First-principles data

When the Pt_Ni defect in RuNiCu8Al2 (P3m1) (1/4 substitution) is calculated with HSE06 hybrid DFT, the substitution energy is -0.69 eV. When the Pb_In defect (9-fold site) in AgIn5 (I4/mcm) (1/20 substitution) is calculated with GAM (remark: doubtful: it includes the strain energy of another functional's geometry), the substitution energy is -0.02 eV. We ran HSE06 hybrid DFT on the Zr_Sc defect (14-fold site) in Sc4Pt2NiZn (R-3m) (1/16 substitution) and found that its substitution energy is 0.56 eV. When the Hg_In defect in HfIn2 (P4/mmm) (1/16 substitution) is calculated with DFT-LDA (remark: doubtful: it includes the strain energy of another functional's geometry), the substitution energy is 0.14 eV. We ran DFT (PBEsol) on Sc substituting for Hf in HfGeO4 (P4/nbm) (1 in 8) and found that its substitution energy is 2.47 eV. When the Ge_S defect in gallium monosulfide (R-3m) (1/14 substitution) is calculated with SevenNet-l3i5 (machine-learned potential) (remark: doubtful: it includes the strain energy of another functional's geometry), the substitution energy is 2.55 eV. When the Nb_Rh defect in RhSn2 (I4/mcm) (1/8 substitution) is calculated with DFT (PBEsol), the substitution energy is 1.25 eV. We ran r²SCAN+SOC on the W_Nb defect in A15 Nb3Pt (Pm-3n) (1/24 substitution) (remark: doubtful: it includes the strain energy of another functional's geometry) and found that its substitution energy is 0.74 eV.